First-principles data

When In2Al5As7 (space group I-4m2) (-1.5% biaxial strain in the (110) plane) is calculated with GGA-PBEsol, the hole mass (harmonic mean over directions) is 0.181 m_e, the energy relative to the unstrained cell is 3.441 meV/atom and the mean in-plane stress, positive in tension is -1.524 GPa.

We ran GGA-PBEsol on tetragonal LaYAl2O6 (space group No. 121) (remark: doubtful) and found that its hole mass (harmonic mean over directions) is 1.082 m_e.

When cubic Si3N4 (space group No. 227) (on the lattice of Ge3N4) is calculated with GGA-PBE, the hole mass (harmonic mean over directions) is 0.783 m_e.

When SiGe (space group R3m) (-0.5% biaxial strain in the (11-20) plane) is calculated with r²SCAN, the hole mass (harmonic mean over directions) is 0.148 m_e.

We ran PBEsol+D3(BJ) on cubic Sr3AsSb (space group No. 221) (at 1.5 GPa) (remark: doubtful: the gap is so narrow that the bands may be inverted) and found that its hole mass (harmonic mean over directions) is 0.076 m_e.

We ran PW91 on orthorhombic Li2AgCl3 (space group No. 71) and found that its hole mass (harmonic mean over directions) is 1.355 m_e.

We ran GGA-PBE on orthorhombic ordered Mg0.25Cd0.75F2 (space group No. 71) (remark: doubtful) and found that its hole mass (harmonic mean over directions) is 1.876 m_e.

We ran GGA-PBE on rhombohedral ordered Hf0.5Zr0.5NiSn (space group No. 160) (-2% uniaxial strain along [0001]) and found that its hole mass (harmonic mean over directions) is 0.576 m_e, its energy relative to the unstrained cell is 4.275 meV/atom and its uniaxial stress, positive in tension is -3.712 GPa.

When Ba2ZrTiO6 (space group P4/mmm) is calculated with GGA-PBEsol, the hole mass (harmonic mean over directions) is 1.203 m_e.

When tetragonal ordered PbHf0.5Ti0.5O3 (space group No. 107) (-2% biaxial strain in the (100) plane) is calculated with GGA-PBEsol, the hole mass (harmonic mean over directions) is 0.470 m_e, the energy relative to the unstrained cell is 9.021 meV/atom and the mean in-plane stress, positive in tension is -5.451 GPa.

When Mo4Se3S5 (space group Cm) (-3.6% biaxial strain in the (100) plane, other dimensions held) is calculated with r2SCAN+D3(BJ), the hole mass (harmonic mean over directions) is 1.006 m_e, the energy relative to the unstrained cell is 45.21 meV/atom and the mean in-plane stress, positive in tension is -11.21 GPa.

We ran GGA-PBE on hexagonal SiO2 (space group No. 182) (remark: doubtful) and found that its hole mass (harmonic mean over directions) is 1.686 m_e.